Calculated properties

Hf2Ni3Cu4 (#12) | EV93 | mean density of states in a window of roughly ±0.4 eV centred on EF 0.536 states/eV per atom
Rh6Ni5Pt3 (#38) | DFT (r2SCAN) (remark: doubtful) | volume per atom 13.2 Å^3/atom
GeAl2O4 (#40), neutral interstitial O, 42-atom cell, μi = μi(pure element) | DFT (r2SCAN) | energy of formation -1.28 eV
AmAs (Fm-3m) | hybrid DFT (HSE06) | net magnetic moment μ 3.02 μB per atom
Ba2Ta2O7 (#63) | hybrid DFT (HSE06) | calculated largest energy gap near the Fermi level 4.406 eV | calculated energy gap between occupied and unoccupied states 4.406 eV
BaPt2P (#141), neutral Pt on the P site, 32-atom cell, μi = μi(pure element) | MACE-MPA-0 (machine-learned potential) | energy of formation 2.09 eV
Ti2Ru4PtAl3 (Cm) | DFT (r2SCAN) | unit-cell parameter a 7.417 Å | length of lattice vector b 4.282 Å | lattice parameter c 9.068 Å
diniobium carbide (11-20) (#164), t_film = 4.7 Å | DFT (r2SCAN) | mean nearest-neighbor separation 2.095 Å | film thickness measured between the outermost atomic centers 2.950 Å | smallest interatomic separation 2.062 Å